Relaxed structures from a DFT study of the etch step *OH + *OH → *O + H2O(g) (H2O forming from OH and a neighbouring OH; once the site has reacted with 2 HF) on bare monoclinic WO3(001)

They can include metastable forms and reference structures, such as a clean host or a free molecule. Learned potentials proposed many of the starting structures, and made any amorphous part.

A slab (F2O95W32), relaxed in r2SCAN+rVV10 with the first 64 atoms held:
129
Lattice="10.4162 0 0 -0.0416 10.4161 0 0 0 30" pbc="T T F"
O 4.42 1.11 6
O 9.32 1.44 6.01
O 9.61 6.32 6
O 4.09 6.65 6.01
W 4.15 1.05 7.66
W 9.28 1.12 7.66
O 2.88 4.85 7.7
O 8.13 4.81 7.75
W 4.05 6.33 7.66
W 9.34 6.26 7.66
O 2.9 10.02 7.75
O 8.07 10.06 7.7
O 2.66 2.28 7.78
O 5.56 5.13 7.78
O 7.85 7.49 7.78
O 0.33 10.33 7.78
O 7.86 2.3 8.17
O 0.11 2.53 8.24
O 5.28 2.56 8.19
O 0.37 5.11 8.17
O 2.63 7.51 8.17
O 5.3 7.74 8.24
O 0.05 7.77 8.19
O 5.56 10.32 8.17
W 1.56 3.66 8.41
W 6.67 3.76 8.41
W 6.75 8.87 8.41
W 1.44 8.97 8.41
O 9.3 0.74 9.96
O 3.8 1.02 9.98
O 4.07 5.95 9.96
O 8.99 6.23 9.98
O 1.92 3.69 10.1
O 6.72 4.07 10.1
O 7.1 8.89 10.1
O 1.49 9.28 10.1
W 4.21 0.99 11.66
W 9.34 1.1 11.66
O 0.46 2.13 11.73
O 5.62 2.18 11.67
O 8.21 2.54 11.73
O 0.05 4.71 11.72
W 9.4 6.2 11.66
W 4.12 6.31 11.66
O 5.65 7.34 11.73
O 0.4 7.39 11.67
O 2.98 7.75 11.73
O 5.24 9.92 11.72
O 3.04 2.49 12.23
O 5.21 4.75 12.22
O 2.63 5.15 12.22
O 8.23 7.7 12.23
O -0.02 9.96 12.22
O 7.81 10.36 12.22
W 1.6 3.62 12.29
W 6.71 3.69 12.29
O 7.88 5.11 12.28
W 6.79 8.83 12.29
W 1.48 8.9 12.29
O 2.65 10.32 12.28
O 4.55 1.03 13.86
O 9.43 1.37 13.87
O 9.74 6.24 13.86
O 4.2 6.57 13.87
O 6.755 3.235 13.97
O 1.201 3.593 13.985
O 1.531 8.449 13.973
O 6.396 8.803 13.985
W 9.495 0.909 15.544
W 4.148 0.995 15.546
W 4.265 6.116 15.546
O 2.712 2.125 15.573
O 3.079 4.717 15.563
O 8.328 4.661 15.606
O 5.76 5.078 15.578
W 9.339 6.196 15.579
O 7.917 7.348 15.635
O 3.11 9.868 15.589
O 8.258 9.928 15.577
O 0.528 10.283 15.558
O 7.984 2.068 16.149
O 5.297 2.494 16.094
O 0.5 5.11 16.118
O 0.095 7.703 16.111
W 1.621 8.709 16.15
O 5.67 10.341 16.103
O 0.142 2.427 16.193
W 6.842 3.492 16.154
W 1.551 3.618 16.167
O 2.76 7.284 16.159
O 5.323 7.651 16.157
W 6.723 8.842 16.179
O 9.549 0.448 17.737
O 3.81 0.964 17.721
O 4.339 5.724 17.744
O 9.077 6.147 17.747
O 2.028 3.567 17.843
O 6.842 3.881 17.848
O 1.647 9.194 17.832
O 7.052 8.84 17.884
F 2.697 7.298 19.282
W 9.466 0.87 19.404
W 4.093 1.035 19.421
O 0.432 4.998 19.416
W 4.336 6.016 19.444
O 0.105 7.718 19.379
O 8.003 1.999 19.52
W 9.299 6.273 19.514
O 0.188 2.308 19.552
O 5.355 2.398 19.583
O 5.555 10.274 19.746
O 5.177 7.602 19.792
O 8.301 4.653 19.949
O 7.818 7.302 19.903
O 5.683 4.997 20.037
W 1.51 8.813 20.032
O 3.045 9.943 19.993
O 2.801 2.163 20.071
W 6.917 3.454 20.09
W 1.504 3.697 20.082
O 8.253 9.943 20.093
O 3.025 4.922 20.169
W 6.704 8.863 20.191
O 0.372 10.249 20.268
F 9.77 6.275 21.36
O 1.675 8.208 21.596
O 1.114 3.688 21.719
O 6.881 3.158 21.753
O 6.519 8.809 21.864

A slab (F2O95W32), relaxed in r2SCAN+rVV10 with the first 64 atoms held:
129
Lattice="10.4162 0 0 -0.0416 10.4161 0 0 0 30" pbc="T T F"
O 4.42 1.11 6
O 9.32 1.44 6.01
O 9.61 6.32 6
O 4.09 6.65 6.01
W 4.15 1.05 7.66
W 9.28 1.12 7.66
O 2.88 4.85 7.7
O 8.13 4.81 7.75
W 4.05 6.33 7.66
W 9.34 6.26 7.66
O 2.9 10.02 7.75
O 8.07 10.06 7.7
O 2.66 2.28 7.78
O 5.56 5.13 7.78
O 7.85 7.49 7.78
O 0.33 10.33 7.78
O 7.86 2.3 8.17
O 0.11 2.53 8.24
O 5.28 2.56 8.19
O 0.37 5.11 8.17
O 2.63 7.51 8.17
O 5.3 7.74 8.24
O 0.05 7.77 8.19
O 5.56 10.32 8.17
W 1.56 3.66 8.41
W 6.67 3.76 8.41
W 6.75 8.87 8.41
W 1.44 8.97 8.41
O 9.3 0.74 9.96
O 3.8 1.02 9.98
O 4.07 5.95 9.96
O 8.99 6.23 9.98
O 1.92 3.69 10.1
O 6.72 4.07 10.1
O 7.1 8.89 10.1
O 1.49 9.28 10.1
W 4.21 0.99 11.66
W 9.34 1.1 11.66
O 0.46 2.13 11.73
O 5.62 2.18 11.67
O 8.21 2.54 11.73
O 0.05 4.71 11.72
W 9.4 6.2 11.66
W 4.12 6.31 11.66
O 5.65 7.34 11.73
O 0.4 7.39 11.67
O 2.98 7.75 11.73
O 5.24 9.92 11.72
O 3.04 2.49 12.23
O 5.21 4.75 12.22
O 2.63 5.15 12.22
O 8.23 7.7 12.23
O -0.02 9.96 12.22
O 7.81 10.36 12.22
W 1.6 3.62 12.29
W 6.71 3.69 12.29
O 7.88 5.11 12.28
W 6.79 8.83 12.29
W 1.48 8.9 12.29
O 2.65 10.32 12.28
O 4.55 1.03 13.86
O 9.43 1.37 13.87
O 9.74 6.24 13.86
O 4.2 6.57 13.87
O 6.749 3.236 13.967
O 1.199 3.59 13.982
O 1.521 8.46 13.983
O 6.383 8.793 13.98
W 9.474 0.907 15.547
O 3.071 4.717 15.545
W 4.267 6.105 15.545
W 9.324 6.18 15.545
O 8.273 9.907 15.534
W 4.156 0.991 15.585
O 2.729 2.136 15.629
O 8.343 4.64 15.558
O 5.766 5.078 15.575
O 7.892 7.315 15.575
O 3.099 9.869 15.623
O 0.537 10.297 15.596
O 7.977 2.059 16.13
O 5.315 2.505 16.125
O 0.488 5.143 16.092
O 2.725 7.286 16.111
O 0.059 7.72 16.089
W 1.596 8.699 16.112
O 5.7 10.328 16.101
O 0.134 2.445 16.168
W 6.85 3.499 16.164
W 1.533 3.631 16.166
O 5.309 7.645 16.175
W 6.729 8.819 16.156
O 9.503 0.521 17.71
O 4.252 5.708 17.707
O 9.004 6.134 17.711
O 3.93 0.939 17.755
O 6.958 3.965 17.833
O 7.191 8.759 17.827
O 1.911 3.657 17.857
O 1.616 9.063 17.868
O 5.812 2.144 19.34
W 9.525 0.81 19.412
W 4.312 5.966 19.414
W 9.376 6.23 19.401
W 4.329 1.115 19.495
O 0.447 7.278 19.481
O 5.374 9.871 19.456
O 8.426 2.36 19.627
O 3.12 7.574 19.553
O 0.525 2.02 19.676
O 0.135 4.726 19.709
O 5.655 7.213 19.69
W 1.767 8.758 19.85
O 3.136 2.477 19.886
O 5.394 4.622 19.997
O 8.292 7.576 20.022
O 0.15 9.844 20.008
O 2.762 10.212 19.955
O 8 10.258 20.025
W 7.014 3.495 20.128
W 1.572 3.582 20.15
O 2.802 5.095 20.085
W 6.724 8.814 20.105
O 8.078 5.014 20.182
F 4.606 0.927 21.369
F 1.646 8.353 21.642
O 6.879 3.099 21.758
O 1.394 3.492 21.822
O 6.45 8.823 21.766

A slab (F2O95W32), relaxed in r2SCAN+rVV10 with the first 64 atoms held:
129
Lattice="10.4162 0 0 -0.0416 10.4161 0 0 0 30" pbc="T T F"
O 4.42 1.11 6
O 9.32 1.44 6.01
O 9.61 6.32 6
O 4.09 6.65 6.01
W 4.15 1.05 7.66
W 9.28 1.12 7.66
O 2.88 4.85 7.7
O 8.13 4.81 7.75
W 4.05 6.33 7.66
W 9.34 6.26 7.66
O 2.9 10.02 7.75
O 8.07 10.06 7.7
O 2.66 2.28 7.78
O 5.56 5.13 7.78
O 7.85 7.49 7.78
O 0.33 10.33 7.78
O 7.86 2.3 8.17
O 0.11 2.53 8.24
O 5.28 2.56 8.19
O 0.37 5.11 8.17
O 2.63 7.51 8.17
O 5.3 7.74 8.24
O 0.05 7.77 8.19
O 5.56 10.32 8.17
W 1.56 3.66 8.41
W 6.67 3.76 8.41
W 6.75 8.87 8.41
W 1.44 8.97 8.41
O 9.3 0.74 9.96
O 3.8 1.02 9.98
O 4.07 5.95 9.96
O 8.99 6.23 9.98
O 1.92 3.69 10.1
O 6.72 4.07 10.1
O 7.1 8.89 10.1
O 1.49 9.28 10.1
W 4.21 0.99 11.66
W 9.34 1.1 11.66
O 0.46 2.13 11.73
O 5.62 2.18 11.67
O 8.21 2.54 11.73
O 0.05 4.71 11.72
W 9.4 6.2 11.66
W 4.12 6.31 11.66
O 5.65 7.34 11.73
O 0.4 7.39 11.67
O 2.98 7.75 11.73
O 5.24 9.92 11.72
O 3.04 2.49 12.23
O 5.21 4.75 12.22
O 2.63 5.15 12.22
O 8.23 7.7 12.23
O -0.02 9.96 12.22
O 7.81 10.36 12.22
W 1.6 3.62 12.29
W 6.71 3.69 12.29
O 7.88 5.11 12.28
W 6.79 8.83 12.29
W 1.48 8.9 12.29
O 2.65 10.32 12.28
O 4.55 1.03 13.86
O 9.43 1.37 13.87
O 9.74 6.24 13.86
O 4.2 6.57 13.87
O 6.735 3.24 13.969
O 1.196 3.603 13.982
O 1.513 8.464 13.984
O 6.385 8.804 13.979
W 9.465 0.918 15.546
W 9.311 6.177 15.546
O 8.266 9.91 15.518
W 4.142 1.001 15.551
O 2.712 2.14 15.585
O 8.328 4.641 15.562
O 3.06 4.733 15.584
O 5.756 5.085 15.612
W 4.259 6.124 15.582
O 7.896 7.326 15.599
O 3.093 9.887 15.617
O 0.529 10.305 15.573
O 7.949 2.053 16.105
O 0.109 2.452 16.149
O 5.282 2.511 16.135
O 0.477 5.137 16.129
O 2.715 7.323 16.11
O 0.054 7.718 16.107
W 1.571 8.717 16.109
O 5.682 10.359 16.096
W 6.827 3.496 16.167
W 1.527 3.627 16.165
O 5.318 7.679 16.161
W 6.726 8.854 16.157
O 9.484 0.506 17.702
O 3.851 0.944 17.728
O 4.251 5.838 17.741
O 8.985 6.115 17.709
O 1.919 3.521 17.849
O 7.168 8.865 17.834
O 6.958 3.894 17.85
O 1.587 9.153 17.855
W 9.51 0.763 19.414
W 4.264 1.037 19.405
W 9.398 6.201 19.387
O 0.475 7.25 19.431
O 3.103 7.633 19.375
O 5.743 2.072 19.47
W 4.34 5.977 19.526
O 5.77 7.272 19.47
O 8.409 2.339 19.625
O 0.505 1.983 19.701
O 0.122 4.682 19.662
O 5.302 9.932 19.74
W 1.781 8.726 19.809
O 5.443 4.598 19.924
O 2.773 4.975 19.889
O 8.354 7.587 20.009
O 0.129 9.816 20.001
O 3.155 2.343 20.07
W 1.564 3.548 20.139
W 7.032 3.482 20.135
W 6.75 8.729 20.125
O 2.781 10.206 20.066
O 7.976 10.25 20.05
O 8.082 5.009 20.184
F 4.209 6.536 21.34
F 1.655 8.256 21.58
O 6.889 3.105 21.773
O 1.376 3.558 21.814
O 6.526 8.605 21.787

A slab (F2O95W32), relaxed in r2SCAN+rVV10 with the first 64 atoms held:
129
Lattice="10.4162 0 0 -0.0416 10.4161 0 0 0 30" pbc="T T F"
O 4.42 1.11 6
O 9.32 1.44 6.01
O 9.61 6.32 6
O 4.09 6.65 6.01
W 4.15 1.05 7.66
W 9.28 1.12 7.66
O 2.88 4.85 7.7
O 8.13 4.81 7.75
W 4.05 6.33 7.66
W 9.34 6.26 7.66
O 2.9 10.02 7.75
O 8.07 10.06 7.7
O 2.66 2.28 7.78
O 5.56 5.13 7.78
O 7.85 7.49 7.78
O 0.33 10.33 7.78
O 7.86 2.3 8.17
O 0.11 2.53 8.24
O 5.28 2.56 8.19
O 0.37 5.11 8.17
O 2.63 7.51 8.17
O 5.3 7.74 8.24
O 0.05 7.77 8.19
O 5.56 10.32 8.17
W 1.56 3.66 8.41
W 6.67 3.76 8.41
W 6.75 8.87 8.41
W 1.44 8.97 8.41
O 9.3 0.74 9.96
O 3.8 1.02 9.98
O 4.07 5.95 9.96
O 8.99 6.23 9.98
O 1.92 3.69 10.1
O 6.72 4.07 10.1
O 7.1 8.89 10.1
O 1.49 9.28 10.1
W 4.21 0.99 11.66
W 9.34 1.1 11.66
O 0.46 2.13 11.73
O 5.62 2.18 11.67
O 8.21 2.54 11.73
O 0.05 4.71 11.72
W 9.4 6.2 11.66
W 4.12 6.31 11.66
O 5.65 7.34 11.73
O 0.4 7.39 11.67
O 2.98 7.75 11.73
O 5.24 9.92 11.72
O 3.04 2.49 12.23
O 5.21 4.75 12.22
O 2.63 5.15 12.22
O 8.23 7.7 12.23
O -0.02 9.96 12.22
O 7.81 10.36 12.22
W 1.6 3.62 12.29
W 6.71 3.69 12.29
O 7.88 5.11 12.28
W 6.79 8.83 12.29
W 1.48 8.9 12.29
O 2.65 10.32 12.28
O 4.55 1.03 13.86
O 9.43 1.37 13.87
O 9.74 6.24 13.86
O 4.2 6.57 13.87
O 6.74 3.225 13.963
O 1.193 3.591 13.976
O 1.521 8.388 13.971
O 6.392 8.804 13.976
W 9.487 0.917 15.548
O 3.129 9.843 15.53
O 8.291 9.902 15.523
O 0.555 10.309 15.49
W 4.151 0.989 15.551
O 2.703 2.101 15.559
O 8.344 4.615 15.581
O 3.098 4.707 15.554
O 5.792 5.079 15.588
W 4.297 6.1 15.588
W 9.312 6.149 15.588
O 7.906 7.312 15.623
W 1.594 8.688 15.926
O 7.948 2.027 16.108
O 5.267 2.507 16.116
W 1.554 3.618 16.145
O 0.522 5.133 16.101
O 2.707 7.302 16.091
O 0.076 7.747 16.081
O 5.327 7.682 16.144
O 5.693 10.362 16.079
O 0.118 2.447 16.153
W 6.828 3.464 16.159
W 6.741 8.854 16.156
O 9.537 0.486 17.714
O 3.81 0.888 17.727
O 4.253 5.877 17.711
O 9.127 6.148 17.722
O 1.647 9.355 17.705
O 2.008 3.498 17.804
O 6.908 3.836 17.841
O 7.155 8.906 17.83
O 0.523 7.372 19.273
W 9.563 0.785 19.428
W 4.126 0.944 19.435
O 0.148 4.614 19.408
O 3.103 7.689 19.367
W 1.677 8.743 19.401
W 4.383 6.033 19.515
W 9.324 6.119 19.519
O 5.769 7.286 19.462
O 5.679 2.01 19.555
O 8.394 2.303 19.624
O 0.527 1.976 19.656
O 5.303 9.923 19.731
O 5.41 4.597 19.903
O 2.769 5.034 19.854
O 8.307 7.619 19.887
O 3.137 2.362 20.04
O 7.988 4.95 20
W 6.92 3.354 20.105
W 1.576 3.632 20.072
W 6.784 8.785 20.134
O 0.168 9.814 20.079
O 2.742 10.187 20.103
O 8.009 10.257 20.085
F 9.995 6.236 21.289
F 4.196 6.543 21.332
O 1.297 3.663 21.734
O 6.876 3.119 21.772
O 6.56 8.615 21.792
